the reaction W((CH3)3CN)2(N(CH3)2)2(g) + 2 (CH3)2NNH2(g) → W(s) + 4 HN(CH3)2(g) + 3 CH3NCH2(g) + CH3CN(g) was studied in RPBE//rev-vdW-DF2 (remark: this method missed its lab check, putting depositions too far uphill), where its electronic reaction energy ΔE_r equals 1.78 eV, its Gibbs reaction energy at 200 °C, all gases at 1 bar each equals -2.57 eV, its Gibbs reaction energy at 300 °C, all gases at 1 bar each equals -3.40 eV and its Gibbs reaction energy at 400 °C, all gases at 1 bar each equals -4.21 eV.
Within r2SCAN with semicore states, an O atom (bonded to 4 In at 2.13 to 2.64 Å) in amorphous oxide of In and Ga in the atomic ratio 3:1 (non-defective cell, melt-quench realization 8) (remark: such values missed their lab check; a learned potential made the glass) is found to have a NQCC C_Q for ¹⁷O of 4.23 MHz.
Within r2SCAN with semicore states, a Ga atom (bonded to 4 O at 1.82 to 1.86 Å) (the highest in coupling of 3 such) in amorphous oxide of Ga and Zn in the atomic ratio 5:1 (non-defective cell, melt-quench realization 3) (remark: such values missed their lab check; a learned potential made the glass) is found to have a quadrupole interaction constant C_Q of the ⁷¹Ga nucleus of 16.4 MHz.
Within r2SCAN+rVV10, the reaction MoO2Cl* → MoO2* + Cl* (further dissociation; following MoO2Cl2 → MoO2Cl* + Cl*; the grafted Mo is bonded to one N and one Ta of the surface) on bare cubic TaN(100), distorted (periodic surface cell, 1.54 nm²) (remark: its electronic state is in doubt; other bonds change too; the ideal slab's distortion is peculiar to this cell; the saddle covers only a later part of the step; the saddle may be that of another motion; the starting surface has a lower form) is found to have a Bader partial charge of the reacting tantalum atom at the transition state of 2.32 e, a Bader partial charge of the reacting molybdenum atom at the transition state of 0.83 e and a Bader partial charge of the reacting chlorine atom at the transition state of -0.67 e.
oxygen vacancy in low-density amorphous InGaZnO4 (4.75 g/cm³) (31 potential electron traps sampled, Fermi level at the conduction band bottom) was studied in r2SCAN meta-GGA (remark: a learned potential made the glass; not checked against measurements), where its percentage of sites whose stable charge state is 0 equals 71 % and its percentage of sites whose stable charge state is +2 equals 29 %.
An In atom (bonded to 4 O; to 5 O without the defect; 2.46 Å from the defect) at an O vacancy with one H 2.2 Å away (charge -1; as H on metal; the missing O was bonded to 3 In and 1 Ga; the metals nearest to the vacant site are Ga at 1.6 Å, In at 2.2 Å, In at 2.5 Å, In at 2.5 Å and Ga at 3.4 Å) in amorphous oxide with a metal composition of In:Ga:Zn = 2:1:2 was studied in r2SCAN meta-GGA (remark: such values missed their lab check, which had only other elements; a learned potential made the glass; it may ionize in a larger cell; metals trap two of the electrons, and in HSE06 such forms are almost never as stable as charge +1), where its indium-115 quadrupolar coupling C_Q equals -243 MHz and its EFG asymmetry parameter η equals 0.65.
Within HSE06 hybrid DFT, a Ga dangling bond (backed by three N) with added H near the interface of SiO2 on GaN(1-100) (0.7 Å into the GaN from interface 2) (remark: one site in one model; a lower structure may be missing; not checked against measurements) is found to have a binding energy relative to an isolated H atom with the Fermi level at midgap of GaN (positive = bound) of 1.98 eV and an energy cost of removing the bound H as a free atom with E_F at the conduction band edge of GaN of 3.28 eV.
Within r2SCAN molecular dynamics, a PKA on the Al sublattice of cubic AlSb (F-43m, #216) (struck atom coordinated to 4 Sb, 144 atoms per cell, 0 K, momentum transfer along [0.27 -0.77 1], 48° off the direction to a bonded atom, Al lying 4.2 Å downrange at a lateral offset of 1.1 Å) (remark: not checked against measurements) is found to have a stored defect energy after relaxation (9.95 eV PKA) of 4.65 eV.
the dissociation of Mo(HBr)NBr3* into MoNBr3* and HBr* on Mo/N-terminated β-Mo2N(001) was studied in harmonic transition-state theory on r2SCAN+rVV10//rev-vdW-DF2 (remark: the same calculation in rev-vdW-DF2 missed its lab check on barriers; the program warned about an electronic state; no saddle was found on the path), where its log10 k_fwd (s⁻¹) at 200 °C equals 9.3, its log10 k_fwd (s⁻¹) at 300 °C equals 10.2, its log10 k_fwd (s⁻¹) at 400 °C equals 10.9 and its log₁₀(k_−1/s⁻¹), reverse step, per site with θ = 1 for each reacting adsorbate, T = 300 °C equals 9.1.
Within r2SCAN meta-GGA, a Ge dangling bond (backed by three Ge) with added F near the interface of GeO2 on Ge(001) (model 2) (distance from interface 2 into the Ge: 0.0 Å) (remark: one site in one model; the site was built around H, so may be tight; a lower structure may be missing; not checked against measurements) is found to have a passivation energy relative to F2 molecules (negative if exothermic) with the Fermi level at Ge midgap of -3.27 eV and a defect passivation energy with HF as the reactant and 1/2 H2 as the byproduct (Fermi energy at the center of the germanium bandgap, negative if exothermic) of -0.45 eV.
Within r2SCAN meta-GGA, Si substituting for Hf at the (-111) twin boundary in monoclinic HfO2 (charge 0, one solute atom per 1.32 nm²) (remark: not checked against measurements) is found to have a change in ideal work of separation per segregant atom, Rice-Wang thermodynamic model, segregant at its most favourable site on either fracture surface (negative if embrittling) of 0.04 eV, a ΔW_sep per unit area with the solute on its preferred fracture surface, at the most stable site of 0.00 J m⁻² and an E(solute at its most stable site on either fracture surface) − E(solute substituted in bulk HfO2) of -1.43 eV.
AlCl3(ads) → AlCl2(ads) + Cl(ads) on θ-CuAl2(001) (Al termination, I precoverage 6.8 nm⁻²) (cell cross-section 1.46 nm^2) was studied in r2SCAN+rVV10//rev-vdW-DF2 (remark: the same calculation in rev-vdW-DF2 missed its lab check on clean surfaces' barriers; the surface itself rearranges; the saddle has no imaginary mode on a rigid slab; the layer rearranges into a higher form than its reference, and a lower one may exist), where its forward activation barrier from the adsorbed reactant equals 1.18 eV.
The point defect Ti_Ga in GaP (charge 0, spin 1/2, about D2 symmetry, nucleus: Ti with 4 P at 2.42 to 2.43 Å, part of the defect and with the most spin) was studied in PBEsol on HSE06 geometries (remark: transition-metal guests' couplings missed their lab check; another electronic state than HSE06's; the orbital term is left out, and may be large), where its dipolar hyperfine constant T for ⁴⁷Ti (A∥ = a_iso + 2T) equals -3.40 MHz.
Within r2SCAN+rVV10, the reaction Si-O + NH3 → Si-NH2 + H-O of one molecule with one Si-O bond in HfSiO4 (amorphous) (one 1.59 Å Si–O bond chosen for a low transition state, attacked Si bonded to 4 O, leaving O bonded to 1 Si and 1 Hf at 117° to the bond, at the transition state) (remark: a learned potential made the glass; other bonds change too; the attacked bond doesn't fully break) is found to have an imaginary-mode wavenumber with the rest of the host held rigid of 92 1/cm, a distance between the attacked Si and the leaving O of 1.69 angstrom, a distance between the attacked Si and the N of the molecule of 2.45 angstrom, an interatomic distance between the reacting molecule's N and the migrating H of 2.13 angstrom and a separation between the departing oxygen and the hydrogen being transferred of 0.97 angstrom.
A Hf atom (in C6H18HfN3; bonded to 3 N, and to 2 N of the surface) of the adsorbed product of the step N-H* + Hf(NMe2)4 → N-Hf(NMe2)3* + HNMe2 on GaN(10-10) with one NH2 on each surface Ga atom and one H on each surface N atom (surface coverage 1.01 nm⁻²) was studied in HSE06 ΔSCF on r2SCAN+rVV10 geometries (remark: not checked against measurements; the product may have lower forms; less sure for a transition metal in a compound), where its shift of the Hf 4f7/2 core-electron binding energy (CEBE) from that of Hf bonded to 4 N in an isolated Hf(NMe2)4 molecule equals -1.15 eV.
Within PBEsol with a finer k-mesh on r2SCAN+rVV10 geometries, a shorted metal-ferroelectric-metal structure of Pca2_1 HfO2(001) with W(110) as top and bottom electrodes (8 cation planes thick, bcc W strained to fit the film, abrupt single-domain model, polarization counted from cubic fluorite, with 1/2 N added for each outermost cation at its top interface, at the bottom electrode) (remark: the same calculation in r2SCAN+rVV10 missed its lab check; includes any change in the interface's bonding) is found to have a Φ_n(P away from electrode) − Φ_n(P toward electrode) of -0.52 eV.
An O atom (bonded to 4 In; 3.82 Å from the defect) at interstitial H (charge -1; as a hydroxyl; nearest metals In at 2.6 Å, In at 2.7 Å, In at 2.7 Å, In at 2.7 Å and In at 2.9 Å) in a-In2O3 was studied in LAK on r2SCAN geometries (remark: such values missed their lab check; a learned potential made the glass; it may ionize in a larger cell; metals trap two of the electrons, and in HSE06 such forms are almost never as stable as charge +1), where its NQCC C_Q for ¹⁷O equals -0.89 MHz.
InSb:Si (F-43m, N_Si = 2.3×10²⁰ cm⁻³, 1.56% of Sb sites) (without spin-orbit coupling, r2SCAN+rVV10 cell size and shape kept as before doping, periodically spaced neutral dopants) was studied in r2SCAN meta-GGA (remark: not checked against measurements), where its Fermi level penetration into the valence band (rigid bands of the pure host, same hole density) equals 0.128 eV and its density of states at E_F with the host bands unperturbed and E_F shifted to give the same hole concentration equals 2.7e+21 per eV per cm³.
Within ωB97M-V//r2SCAN+rVV10, zinc-blende ZnS(110) with one H2S per top-layer Zn, one in three split into SH and H, with adsorbed O2 (coverage 0.82 per nm², reacted: split into OH2 (with H2 from the surface, on Zn) and O (on S), 1 O-O bond opened) (remark: not checked against measurements; other products may be lower) is found to have a reactive adsorption energy E_ads vs. gas-phase adsorbate (more negative = stronger binding) of -2.83 eV.
The etch step (*N)SiF3 + H2O(g) → *NH + SiF3(OH)(g) (H2O breaking the last Si-N back bond; once the site has reacted with 2 HF) on F/NH-terminated β-Si3N4(0001) (6.0 F/nm², 6.0 NH/nm²) (supercell cross-section 1.50 nm²) was studied in r2SCAN+rVV10, where its ZPE correction to E_a (adsorbed state → TS) equals -0.06 eV, its ΔZPE (separated reactants → TS) equals 0.00 eV, its zero-point energy correction to the adsorption energy prior to reaction equals 0.07 eV and its ZPE correction to the reaction energy (separated reactants → separated products) equals 0.05 eV.
An O atom (neighbours Ga at 1.80 Å (which has 4 O), In at 2.07 Å (4 O), Ga at 2.21 Å (4 O); 2.54 Å from the defect) at an O vacancy holding two H (charge 0; as two H on metals; the missing O was bonded to 2 In and 1 Ga; nearest metals Ga at 1.9 Å, Ga at 2.7 Å, In at 2.9 Å, Ga at 3.2 Å and In at 3.3 Å) in amorphous oxide of In and Ga in the atomic ratio 1:2 was studied in r2SCAN ΔSCF (remark: not checked against measurements; a learned potential made the glass), where its O 1s core-level binding energy shift relative to the O average in the defect-free film equals -0.96 eV.
Within HSE06 hybrid DFT, interstitial H in amorphous In-Ga-Sn-Zn oxide (In:Ga:Sn:Zn = 2:1:1:2) (mean over sites) (remark: a learned potential made the glass; not checked against measurements; the RPA puts such levels lower in energy) is found to have a depth of the (+1/-1) level below the conduction band edge with only the hydride included in charge state -1 of -1.09 eV.
Within HSE06 on r2SCAN+rVV10 geometries, polar orthorhombic (Pca21) Hf0.5Zr0.5O2 with Sr on 6.25% of the cation sites and compensating vacancies on 3.12% of the O sites (film orientation (001), biaxial strain -2%, one Hf15Zr15Sr2O62 SQS, switching path: uniform, via Pbcm, oxygen through the cation planes) (remark: not checked against measurements) is found to have a transition-state energy for polarization switching, relative to the initial polar state of 137.7 meV per formula unit.
Within rev-vdW-DF2, the loss of one I atom from adsorbed SiH2I2 to the Si/Ti-terminated Ti5Si3(0001) surface, leaving SiH2I* and I* (remark: this method missed its lab check; the program warned about an electronic state; an adsorbate has partly split; it probably has a faster way to split) is found to have a forward activation barrier from the adsorbed reactant of 0.31 eV.
Within G0W0@ωB97X-D3(BJ)//ωB97X-D3(BJ), gaseous Ru(OAc) (name: (acetato)ruthenium) (remark: not checked against measurements) is found to have an electron binding energy of occupied level 1, numbered downward from the highest with degenerate levels taken together of 7.8 eV, an electron binding energy of occupied level 2, numbered downward from the highest with degenerate levels taken together of 8.1 eV, an electron binding energy of occupied level 3, numbered downward from the highest with degenerate levels taken together of 9.2 eV, an electron binding energy of occupied level 4, numbered downward from the highest with degenerate levels taken together of 9.6 eV, an electron binding energy of occupied level 5, numbered downward from the highest with degenerate levels taken together of 10.2 eV and an electron binding energy of occupied level 6, numbered downward from the highest with degenerate levels taken together of 10.8 eV.
The band of the bend of OH bonded to Si (mixed with the Si-O stretch of OH bonded to Si; the lower in wavenumber of 2 such; one mode per cell) at the reacting site before the step O-HfCl3* + iPrOH → O-HfCl2(OiPr)* + HCl (earlier: HfCl4 binds at O-H and loses Cl as HCl) on OH-terminated α-cristobalite SiO2(101) with 4.9 single Si-OH groups per nm² (supercell cross-section 1.6 nm²) was studied in r2SCAN+rVV10 (remark: such values missed their lab check in r2SCAN+rVV10), where its harmonic frequency ω equals 874 1/cm.
An O atom (bonded to 2 Ga and 2 Zn; 2.57 Å from the defect) at an O vacancy with one H 2.5 Å away (charge -1; as H on metal; the missing O was bonded to 1 Ga and 2 Zn; the metals nearest to the vacant site are Ga at 1.6 Å, Zn at 1.7 Å, Zn at 2.2 Å, Ga at 2.9 Å and Ga at 3.3 Å) in amorphous oxide of Ga and Zn in the atomic ratio 1:1 was studied in LAK on r2SCAN geometries (remark: such values missed their lab check; a learned potential made the glass; metals trap two of the electrons), where its NQCC C_Q for ¹⁷O equals 1.90 MHz.
Within HISS, interstitial F near the interface of amorphous Al2O3 on amorphous InGaZn4O7 (5.3 Å into the amorphous Al2O3 from interface 1, bonded to 2 Al at charge +1, bonded to 1 Al at charge -1) (remark: one site in one model; includes a wider rearrangement of the stack; involves a charge at which the stack's own anions bond to each other; its depth differs with its charge; the same calculation in HSE06 missed its lab check) is found to have an effective Hubbard correlation energy U of the defect at charge 0 of 0.00 eV.
The point defect Rh_Zr in m-O2Zr (charge -2, spin 1/2, about C1 symmetry, nucleus: O with 3 Zr at 2.11 to 2.23 Å and 1 Rh at 2.19 Å, 2.19 Å from the atom with the most spin) was studied in DD-PBE0 on HSE06 geometries (remark: this charge is never the stable one), where its Fermi contact hyperfine coupling a_iso of ¹⁷O equals -21.2 MHz, its uniaxial hyperfine constant b of the oxygen-17 nucleus (A∥ = a + 2b) equals -2.36 MHz, its ¹⁷O nuclear quadrupole coupling e²Qq/h equals -2.43 MHz and its spin-up minus spin-down electron count in the atom's Voronoi cell equals 0.015 electrons.
Within PBEsol on rescaled r2SCAN geometries, an isolated 0.41 nm thick (10-11) slab of hexagonal Si2V (P6_222, #180) (9-layer slab, Si-terminated on both sides, outermost Si–Si interlayer spacing 0.60 Å before relaxation) is found to have an electronic density of states at the Fermi energy, N(E_F) of 0.517 states/(eV atom).
Within rev-vdW-DF2, CH2OH adsorbed on Mo(110) with a precoverage of 12.5 CO nm⁻² (cell cross-section 1.12 nm^2) is found to have a net atoms-in-molecules (AIM) charge of the adsorbate of -0.31 e, a ΔΦ_ads of 0.02 eV and a highest harmonic vibrational frequency of the adsorbate of 3327 1/cm.
An ordered monolayer of the thiol C12H26S (R-SH → RS* + H*, R = dodecyl, H* on a surface anion) on bare tetragonal SrTiO3(001), SrO-ended (packing density 3.3 molecules/nm², 1 per supercell) was studied in BEEF-vdW on rev-vdW-DF2 geometries (remark: this kind of calculation missed its lab check; such changes were mostly too negative), where its Φ_coated − Φ_uncoated (step in E_vac at zero band bending) equals 2.52 eV.